Computed values

At the harmonic transition-state theory on RPBE//rev-vdW-DF2 level, the reaction SiH4* → SiH3* + H* on Ni/Si-terminated NiSi(111) precovered with 1.9 (EtCp) per nm² (1.54 nm² cell) (remark: an adsorbed state may be short-lived; the saddle has no imaginary mode on a rigid slab; the reactant is unbound in this method, so this means little) shows a log10 of the forward rate constant in s⁻¹ (200 °C) of 7.3, a log10 of the forward rate constant in s⁻¹ (300 °C) of 8.0 and a log10 of the forward rate constant in s⁻¹ (400 °C) of 8.5.

According to r2SCAN on r2SCAN+rVV10 geometries, 2H-WSe2 (P63/mmc) with Sb on 6.25% of the Se sites (2.0×10²¹ cm⁻³) (bulk layered crystal, periodic array of neutral dopants, at the undoped r2SCAN+rVV10 lattice) (remark: the same calculation in HSE06 missed its lab check) has a change from spin-orbit coupling in the optical effective mass (undoped host with as many holes in rigid bands) of 9 %.

At the PBEsol on rescaled r2SCAN geometries level, a free-standing (111) slab, 1.19 nm thick, of Au [Fm-3m] (5 atomic planes, ordered array of 6.8 Cl adatoms per nm² on the upper surface) (remark: not checked against measurements; the adsorbed atoms are so close that they probably repel and overlap) shows an adsorption energy per Cl atom (against ½ Cl2, negative if bound, without zero-point energy) of -0.61 eV.

At the rev-vdW-DF2 level, the band of the antisymmetric Hf-O stretch of O bonded to three Hf and Mo (mixed with the Hf-O stretch of O bonded to Hf and Mo; Mo-O stretch of O bonded to three Hf and Mo; one mode per cell) at the reacting site before the step O-MoO2Cl* + H2O → O-MoO2(OH)* + HCl (earlier: MoO2Cl2 binds at O-H and loses Cl as HCl) on hydroxylated m-HfO2(-111) with 2.3 terminal and 2.3 bridging OH groups per nm² (A_cell = 1.3 nm²) (remark: such values missed their lab check in r2SCAN+rVV10; less sure, as it couples to atoms that were held) shows a harmonic wavenumber of 522 cm-1.

According to DFT (r2SCAN), antimony incorporated on the hafnium sublattice in HfZrO4 [Pc] (net magnetization 0 μB (q = +1), 1 μB (q = 0)) (remark: one charge is never the lowest (negative U); such values missed their lab check) has a relaxation energy (charge +1, from the geometry of charge 0) of 1.32 eV, a Huang Rhys factor (charge +1, from the geometry of charge 0) of 27, an effective phonon energy (charge +1, along the +1/0 configuration coordinate) of 43 meV, a relaxation energy (charge 0, from the geometry of charge +1) of 1.31 eV, a Huang Rhys factor (charge 0, from the geometry of charge +1) of 31 and an effective phonon energy (charge 0, along the +1/0 configuration coordinate) of 37 meV.

According to HSE06-D3//r2SCAN+rVV10, hexafluorobutadiene adsorbed on bare hexagonal La2O3(0001) (coverage 0.83 per nm², reacted: split into 3 × F (on La) and C4F3 (on La and O), 3 C-F bonds opened) (remark: not checked against measurements; other products may be lower) has a reactive adsorption energy from the gas (negative if exothermic) of -5.26 eV.

At the PBEsol on HSE06 geometries level, a Si dangling bond (backed by three O) with added OH (charge 0; 2.6 Å into the amorphous SiO2 from the interface; nearest its centre are O at 0.5 Å, H at 1.0 Å and Si at 1.3 Å) in a stack of SiO2 on Si(001) (remark: atoms' shifts narrowly missed their lab check; one small model of the interface) shows an initial-state Si 2p binding-energy shift caused by the defect (one atom 1.3 Å from the defect's centre) of 0.41 eV, an initial-state O 1s binding-energy shift caused by the defect (one atom 2.2 Å from the defect's centre) of 0.12 eV, an initial-state O 1s binding-energy shift caused by the defect (one atom 2.4 Å from the defect's centre, the lower in value of 2 sorts there) of -0.04 eV, an initial-state O 1s binding-energy shift caused by the defect (one atom 2.4 Å from the defect's centre, the higher in value of 2 sorts there) of 0.04 eV, an initial-state O 1s binding-energy shift caused by the defect (one atom 3.1 Å from the defect's centre) of 0.21 eV and an initial-state O 1s binding-energy shift caused by the defect (one atom 3.2 Å from the defect's centre) of 0.09 eV.

According to r2SCAN+rVV10, zinc ad-atom on a single freestanding sheet of 2H-phase WS2 (remark: not checked against measurements) has a formation energy when neutral (from hcp Zn) of 1.51 eV.

At the RPBE level, a Cr adatom on Cu(110) (remark: the same calculation in r2SCAN+rVV10 missed its lab check on metal adatoms) shows an adsorption energy from the free atom (negative if bound) of -2.268 eV.

At the HSE06 on r2SCAN geometries level, a Zn atom (bonded to 5 O at 2.00 to 2.14 Å) in amorphous mixed oxide of indium, gallium and zinc in the atomic proportions 1:2:1 (undefected host, quenched structure no. 6) (remark: such values missed their lab check; a learned potential made the glass) shows a quadrupole coupling C_Q of ⁶⁷Zn of 22.6 MHz.

At the LC-ωPBE-D3(BJ)/SMD//B3LYP-D4 level, the aqueous cleavage of the Si-O bond of Si(CH3)F2-OSiH3 (a cluster model of a low-k organosilicate) by HF with H3O⁺ (3 further explicit waters, etchant at 1 mol/L, its parts already together, an alternative to the lowest path found, associative path) (remark: this method missed its lab check) shows a Gibbs energy barrier at 25 °C (largest rise from the reactants or any minimum reached first) of 71.4 kJ/mol.

According to RPBE//rev-vdW-DF2, SiClI2* on Si-terminated HfSi(210) (cell axes b < c < a) (remark: the same calculation in rev-vdW-DF2 missed its lab check; some starts fell apart, so it may be short-lived) has a formation energy (against HCl(g), SiH4(g), HI(g) and H2(g)) of -3.16 eV.

According to DFT (r2SCAN), an O atom (bonded to 1 In, 2 Ga and 1 Zn; to 1 In and 2 Ga without the defect; 3.04 Å from the defect) at interstitial H (charge -1; as H on metal; nearest metals Zn at 1.6 Å, Ga at 2.2 Å, Ga at 2.6 Å, Ga at 3.0 Å and Zn at 3.1 Å) in amorphous mixed oxide of indium, gallium and zinc in the atomic proportions 1:1:4 (remark: such values missed their lab check; a learned potential made the glass; usually not the lowest form at this charge; includes a lasting rearrangement of the glass) has a quadrupole coupling C_Q of ¹⁷O of 4.05 MHz and a field-gradient asymmetry η of 0.30.

According to rev-vdW-DF2//r2SCAN+rVV10, the etch reaction ZrF4(s) + 2 H2O(g) → ZrF2(OH)2(g) + 2 HF(g) of crystalline ZrF4 [C2/c] (remark: only r2SCAN+rVV10 has a lab check's verdict) has an overall reaction energy per atom removed of 2.94 eV.

According to r2SCAN+rVV10, the band of the antisymmetric deformation of CH3 bonded to three Mo (mixed with the umbrella of CH3 bonded to three Mo; the lower in wavenumber of 2 such; one mode per cell) at the reacting site before the step Me* → CH2* + H* (earlier: Me is adsorbed alone) on clean (110) surface of molybdenum (A_cell = 1.1 nm²) (remark: such values missed their lab check in r2SCAN+rVV10) has a harmonic wavenumber of 1296 cm-1 and a harmonic wavenumber with D in place of H of 955 cm-1.

According to DD-r2SCAN, the germanium–vacancy pair moving on the aluminum sublattice in AlAs (path: the lowest for long-range travel, charge -2) (remark: not checked against measurements) has a migration barrier of 2.24 eV, a migration volume (positive if pressure raises the barrier) of -0.2 Å³, a slope of the migration barrier with tensile biaxial strain in the (001) plane (minimum over orientations) of -48 meV/%, a slope of the migration barrier with tensile biaxial strain in the (001) plane (maximum over orientations) of 99 meV/%, a slope of the migration barrier with tensile strain under uniaxial stress along [110] (minimum over orientations) of -33 meV/% and a slope of the migration barrier with tensile strain under uniaxial stress along [110] (maximum over orientations) of 56 meV/%.

At the HSE06 on r2SCAN geometries level, a Ga atom (bonded to 4 O; 3.95 Å from the defect) at an O vacancy holding one H (charge +1; as H on metal; the missing O was bonded to 4 In; nearest metals In at 2.1 Å, In at 2.1 Å, In at 2.4 Å, In at 2.5 Å and Ga at 3.4 Å) in non-crystalline In-Ga oxide of metal composition In:Ga = 2:1 (remark: such values missed their lab check; a learned potential made the glass) shows a quadrupole coupling C_Q of ⁷¹Ga of -25.0 MHz.

At the r2SCAN+rVV10 level, an individual Mn adatom at the Ir(111) B-step with triangular microfacets shows an energy at the step's foot relative to the terrace of -0.739 eV.

At the r2SCAN on r2SCAN+rVV10 geometries level, a C atom (bonded to 3 H and N) of intact adsorbed HNEtMe on Ru(0001)-(2×2) with 0.25 ML of O in hcp sites (adsorbed at an areal density of 0.99/nm²) shows a Bader charge of C (ground state) of 0.27 e, a Bader charge of C (with the core hole, counting its charge) of -0.82 e and an adsorbate's gain of Bader electrons with the core hole (which overstates the charge transfer) of 0.32.

At the LAK ΔSCF on r2SCAN geometries level, an In atom (neighbours O at 2.07, 2.12, 2.20 and 2.23 Å; H at 1.78 Å; nearest metal Ga at 3.02 Å; 1.78 Å from the defect) at an O vacancy with one H 2.6 Å away (charge -1; as H on metal; the missing O was bonded to 3 In; the metals nearest to the vacant site are In at 1.5 Å, In at 2.0 Å, In at 2.3 Å, Ga at 3.1 Å and Zn at 3.2 Å) in amorphous mixed oxide of indium, gallium and zinc in the atomic proportions 2:3:1 (remark: not checked against measurements; a learned potential made the glass; metals trap two of the electrons, and in HSE06 such forms are almost never as stable as charge +1; without the cell's charged background, about 0.2 eV higher per unit of positive charge) shows a core-level In 3d binding-energy shift (relative to its element's mean in the defect-free film) of -0.53 eV.

According to hybrid DFT (HSE06), zinc incorporated on the aluminum sublattice adjacent to yttrium incorporated on the aluminum sublattice in AlN (charge 0, spin 1/2, about Cs symmetry, nucleus: N with 4 Al at 1.85 to 1.91 Å, 2.85 Å from the atom with the most spin, mean of 2 alike) has a net p spin on the atom (in its PAW sphere) of 0.018 electrons.

At the hybrid DFT (HSE06) level, arsenic incorporated on the aluminum sublattice in alpha-Al2O3 (net magnetization 0 μB (q = 0), 1 μB (q = -1)) (remark: other motions may carry the capture; such barriers missed their lab check, and real ones can be far lower) shows a Marcus capture barrier (hole capture at charge -1) of 1.54 eV.

According to ωB97M-V/SMD//B3LYP-D4, aq. Br2 oxidation of Zn(OH)(H2O)2-TeH (Zn-Te bond, ZnTe cluster model) (3 extra explicit H2O, [etchant] = 1 M, multistep oxidation pathway) (remark: this method missed its lab check; the vibrations don't confirm a saddle; includes the metal's uptake of water; the metal may hold too few waters) has a Gibbs energy of the fourth transition state relative to the separated reactants (Zn-Br forms and Zn-Te breaks, 25 °C) of -149.9 kJ/mol.

At the PBEsol ΔSCF on r2SCAN+rVV10 geometries level, an O atom (in CHO2; bonded to C; accepting 2 H bonds from O) of reacted HCOOH (split into CHO2 (on Zn) and H (on O)) on hydroxylated wurtzite ZnO(10-10) (OH_t 3.0 nm⁻², OH_br 3.0 nm⁻², H2O 3.0 nm⁻²) (adsorbed at an areal density of 0.75/nm²) (remark: other products may be lower) shows a core-level O 1s binding energy (from the vacuum level of the adsorbate-free surface, calibrated to one measured line) of 536.62 eV and a core-level O 1s binding-energy shift (relative to the substrate's own line) of 1.58 eV.

According to binary-encounter-Bethe (BEB) theory on G0W0 levels//ωB97X-D3(BJ), gaseous AsH2Me (name: methylarsine) (remark: not checked against measurements) has an electron energy at the peak of the ionization cross section of 62 eV.

At the hybrid DFT (HSE06) level, a Si dangling bond (backed by three O) near the interface of SiO2 on Si0.75Ge0.25(110) strained to Si (4.3 Å into the amorphous SiO2 from interface 2, total charge 0, reaction: Si-H + HCl → Si-Cl + H2) (remark: one path at one site in one model; an end point may not be fully relaxed; the reactants have a lower arrangement; not checked against measurements) shows a forward barrier of 1.01 eV and a reaction energy (final less initial state) of -1.53 eV.

At the r2SCAN+rVV10//rev-vdW-DF2 level, the reaction SiH2Cl2* → SiH2Cl* + Cl* on Co/Si-terminated CoSi(100) precovered with 3.4 CO per nm² (1.17 nm² cell) (remark: the same calculation in rev-vdW-DF2 missed its lab check on clean surfaces' barriers; the barrier may be too high, as the path starts above the reactants' lowest state; the slab's lower magnetic state isn't used) shows an activation barrier from the adsorbed reactant of 0.63 eV, a reverse activation barrier from the separately adsorbed products of 0.99 eV and an energy of the transition state relative to the gas-phase reactant of -1.35 eV.

According to DFT (r2SCAN), an N dangling bond (backed by two Si) with added F near the interface of Si3N4 on the polar faces of Al0.25Ga0.75N (3.3 Å into the amorphous Si3N4 from interface 1, the metal face, (0001), of Al0.25Ga0.75N against Si3N4) (remark: one site in one model; the site was built around H, so may be tight; a lower structure may be missing; a nearby site is lower; a lower state of another sort isn't counted; not checked against measurements) has a binding energy (positive if bound) relative to interstitial F 4.7 Å into the amorphous Si3N4 (Fermi level at the VBM of Al0.25Ga0.75N) of 0.51 eV.

According to r2SCAN on HSE06 geometries, As on N's site next to Mn on Ga's site in wurtzite GaN [P63mc] (charge 0, spin 2, about C3v symmetry, nucleus: N with 4 Ga at 1.99 to 2.01 Å, 2.54 Å from the atom with the most spin) (remark: in a test radical the isotropic part was over 25% off the all-electron value) has an isotropic ¹⁴N hyperfine coupling a of 1.67 MHz and an axial ¹⁴N hyperfine coupling b (A∥ = a + 2b) of 0.20 MHz.

At the PBEsol ΔSCF on r2SCAN+rVV10 geometries level, a surface Pd atom (bonded to 9 Pd, and to 2 C of the adsorbate; 0.1 Å above the adsorbate-free surface's top heavy atom; one of 2 alike) beside reacted MgCp2 (split into C5H5Mg (on Pd) and C5H5 (on Pd)) on clean (111) surface of palladium (adsorbed at an areal density of 0.95/nm²) (remark: its lab check passed, but had no case like this; other products may be lower) shows a core-level Pd 3d5/2 binding energy (from the Fermi level, calibrated to one measured line) of 335.70 eV and a core-level Pd 3d5/2 binding-energy shift (relative to the substrate's own line) of 0.61 eV.

At the DFT (r2SCAN) level, Li-substituted ZnSe (F-43m, Zn-site dopant fraction 6.25%, dopant concentration 1.4×10²¹ cm⁻³) (regularly spaced neutral dopants, constrained to the pristine r2SCAN cell) (remark: not checked against measurements) shows a change from spin-orbit coupling in the Fermi level's depth in the band (undoped host with as many holes in rigid bands) of 0.102 eV.

At the r2SCAN ΔSCF level, a Zn atom (neighbours O at 2.00, 2.02 and 2.08 Å; H at 1.67 Å; nearest metal Zn at 2.58 Å; 1.67 Å from the defect) at an O vacancy holding one H (charge -1; as H on metal; the missing O was bonded to 4 Zn; nearest metals Zn at 1.7 Å, Zn at 1.8 Å, Zn at 1.9 Å, Zn at 2.1 Å and Zn at 3.2 Å) in amorphous In-Zn oxide (In:Zn = 1:5) (remark: not checked against measurements; a learned potential made the glass; it may ionize in a larger cell; metals trap two of the electrons, and in HSE06 such forms are almost never as stable as charge +1; without the cell's charged background, about 0.2 eV higher per unit of positive charge) shows a core-level Zn 2p binding-energy shift (relative to its element's mean in the defect-free film) of -0.06 eV.